DFT results

monoclinic Al$_2$O$_3$ (C2/m); r2SCAN meta-GGA; ρ$_{calc}$ 3.748 g/cm^3; average nearest-neighbor distance ⟨d$_{NN}$⟩ 1.802 Å; lattice constant a 13.72 Å; lattice constant b 2.895 Å; c-axis length 7.151 Å; lattice angle β of the conventional cell 107.3 degrees [measured: Al2O3 (corundum, R-3c): density 3.9 g/cm³ (sapphire)]
rhombohedral MoZnO$_3$ (R3c); GGA-PBEsol; ρ$_{calc}$ 6.556 g/cm^3; average nearest-neighbor distance ⟨d$_{NN}$⟩ 1.964 Å; lattice constant a 5.280 Å; c-axis length 13.18 Å; mean Mo-site bond distance (CN = 3) 1.999 Å
tetragonal ordered ZnS$_{0.5}$Se$_{0.5}$ (I-42d); GGA-PBEsol; ρ$_{calc}$ 4.835 g/cm^3; average nearest-neighbor distance ⟨d$_{NN}$⟩ 2.354 Å; lattice constant a 5.498 Å; c-axis length 10.99 Å; mean Zn-site bond distance (CN = 4) 2.381 Å
orthorhombic CuCaSrN (Cmcm); r2SCAN meta-GGA; ρ$_{calc}$ 3.988 g/cm^3; average nearest-neighbor distance ⟨d$_{NN}$⟩ 2.489 Å; lattice constant a 3.744 Å; lattice constant b 19.34 Å; c-axis length 4.723 Å; mean Cu-site bond distance (CN = 2) 2.539 Å
tetragonal GaNi$_2$Cr (P4/mmm); GGA-PBEsol; ρ$_{calc}$ 8.418 g/cm^3; average nearest-neighbor distance ⟨d$_{NN}$⟩ 2.521 Å; lattice constant a 3.728 Å; c-axis length 3.394 Å; mean Cr-site bond distance (CN = 12) 2.559 Å
Co2NiRuAl4 (Pmm2); GGA-PBEsol; ρ$_{calc}$ 6.726 g/cm^3; average nearest-neighbor distance ⟨d$_{NN}$⟩ 2.455 Å; lattice constant a 2.949 Å; lattice constant b 4.018 Å; c-axis length 8.033 Å; mean Ru-site bond distance (CN = 14) 2.680 Å
Zr12Al5GaN6 (P-62m); r2SCAN meta-GGA; ρ$_{calc}$ 5.852 g/cm^3; average nearest-neighbor distance ⟨d$_{NN}$⟩ 2.444 Å; lattice constant a 5.620 Å; c-axis length 14.35 Å; mean Ga-site bond distance (CN = 12) 3.102 Å
Hf4TiS5Se5 (P3m1); r2SCAN+D3(BJ); ρ$_{calc}$ 6.296 g/cm^3; average nearest-neighbor distance ⟨d$_{NN}$⟩ 2.568 Å; lattice constant a 3.654 Å; c-axis length 30.04 Å; mean Ti-site bond distance (CN = 6) 2.525 Å
beta′-AlNi$_2$Ti, -1.6% biaxial strain in the (001) plane; r2SCAN meta-GGA; ρ$_{calc}$ 6.455 g/cm^3; average nearest-neighbor distance ⟨d$_{NN}$⟩ 2.524 Å; shortest bond length from Al to its first coordination sphere 2.524 Å; maximum distance from Al to its first-shell neighbors 2.524 Å; out-of-plane strain normal to (001) 2.189 % [measured: unstrained AlNi2Ti (DO3, Fm-3m): density 6.38 g/cm³]
KBiNb2O6 (I-42m); r2SCAN meta-GGA; ρ$_{calc}$ 6.789 g/cm^3; average nearest-neighbor distance ⟨d$_{NN}$⟩ 2.148 Å; lattice constant a 5.656 Å; c-axis length 8.101 Å; mean Bi-site bond distance (CN = 4) 2.579 Å
tetragonal Sr$_2$CaNBi (P4/mmm); GGA-PBEsol; ρ$_{calc}$ 5.563 g/cm^3; average nearest-neighbor distance ⟨d$_{NN}$⟩ 2.723 Å; lattice constant a 5.178 Å; c-axis length 4.879 Å; mean Bi-site bond distance (CN = 11) 3.586 Å
tetragonal CoCu$_2$SiTe$_4$ (I-42m); r2SCAN meta-GGA (remark: not the ground state); ρ$_{calc}$ 5.785 g/cm^3; average nearest-neighbor distance ⟨d$_{NN}$⟩ 2.557 Å; lattice constant a 5.937 Å; c-axis length 11.80 Å; mean Co-site bond distance (CN = 4) 2.597 Å
monoclinic ordered Cd$_2$Ge$_{0.5}$Si$_{0.5}$O$_4$ (P2/m); r2SCAN meta-GGA; ρ$_{calc}$ 7.155 g/cm^3; average nearest-neighbor distance ⟨d$_{NN}$⟩ 1.979 Å; lattice constant a 5.490 Å; lattice constant b 2.976 Å; c-axis length 9.637 Å; lattice angle β of the conventional cell 90.44 degrees
tetragonal Au$_5$Ag$_3$Ti$_4$ (I4mm), I4mm order with 60% unlike pairs; r2SCAN meta-GGA; ρ$_{calc}$ 12.02 g/cm^3; average nearest-neighbor distance ⟨d$_{NN}$⟩ 2.799 Å; lattice constant a 4.317 Å; c-axis length 22.23 Å
tetragonal PdMnLaSb$_2$ (P4/nmm); r2SCAN meta-GGA; ρ$_{calc}$ 7.580 g/cm^3; average nearest-neighbor distance ⟨d$_{NN}$⟩ 2.799 Å; lattice constant a 4.886 Å; c-axis length 9.982 Å; mean Mn-site bond distance (CN = 5) 2.664 Å
LiCuN (Pmn21); GGA-PBEsol; ρ$_{calc}$ 4.516 g/cm^3; average nearest-neighbor distance ⟨d$_{NN}$⟩ 1.931 Å; lattice constant a 2.920 Å; lattice constant b 4.549 Å; c-axis length 4.677 Å; mean Cu-site bond distance (CN = 3) 1.914 Å
cubic AlVRh$_2$ (Fm-3m); GGA-PBEsol; ρ$_{calc}$ 8.776 g/cm^3; average nearest-neighbor distance ⟨d$_{NN}$⟩ 2.593 Å; lattice constant a 5.988 Å; mean Rh-site bond distance (CN = 8) 2.593 Å
A15 Nb$_3$Si (Pm-3n), +2.4% uniaxial strain along [001]; r2SCAN meta-GGA; ρ$_{calc}$ 7.630 g/cm^3; average nearest-neighbor distance ⟨d$_{NN}$⟩ 2.595 Å; shortest bond length from Si to its first coordination sphere 2.843 Å; maximum distance from Si to its first-shell neighbors 2.885 Å; average strain perpendicular to the loading direction -0.706 % [measured: unstrained Nb3Si (hexagonal): density 7.8 g/cm³]
trigonal SnK$_2$F$_6$ (P-31m); HSE06 hybrid DFT; ρ$_{calc}$ 3.157 g/cm^3; average nearest-neighbor distance ⟨d$_{NN}$⟩ 2.134 Å; lattice constant a 6.141 Å; c-axis length 5.006 Å; mean K-site bond distance (CN = 6) 2.668 Å
tetragonal Ni$_2$PtPdW$_2$ (P4mm); r2SCAN meta-GGA; ρ$_{calc}$ 15.87 g/cm^3; average nearest-neighbor distance ⟨d$_{NN}$⟩ 2.627 Å; lattice constant a 2.692 Å; c-axis length 11.36 Å; mean Pd-site bond distance (CN = 12) 2.768 Å
orthorhombic Cr$_4$WZr (Pmma); GGA-PBEsol; ρ$_{calc}$ 9.826 g/cm^3; average nearest-neighbor distance ⟨d$_{NN}$⟩ 2.537 Å; lattice constant a 4.845 Å; lattice constant b 4.889 Å; c-axis length 6.892 Å; mean Zr-site bond distance (CN = 16) 2.906 Å
V2W2S5Te3 (P3m1, No. 156); r2SCAN+D3(BJ); ρ$_{calc}$ 6.905 g/cm^3; average nearest-neighbor distance ⟨d$_{NN}$⟩ 2.465 Å; lattice constant a 3.307 Å; c-axis length 25.72 Å; mean V-site bond distance (CN = 6) 2.511 Å
orthorhombic Pd$_4$Hf$_3$Si$_4$ (Immm); r2SCAN meta-GGA; ρ$_{calc}$ 10.22 g/cm^3; average nearest-neighbor distance ⟨d$_{NN}$⟩ 2.516 Å; lattice constant a 3.965 Å; lattice constant b 6.755 Å; c-axis length 13.03 Å; mean first-shell distance ⟨R⟩ for the Hf site 2.907 Å
hexagonal Ga$_2$Mo (P6$_2$22); r2SCAN meta-GGA; ρ$_{calc}$ 7.276 g/cm^3; average nearest-neighbor distance ⟨d$_{NN}$⟩ 2.654 Å; lattice constant a 5.298 Å; c-axis length 13.26 Å; mean Ga-site bond distance (CN = 15) 3.159 Å